Simulation summary

GGA-PBE predicts that Mg10Al3Cd (space group Cm) has a mean distance from the Cd site to its 10 nearest neighbours of 3.014 Å.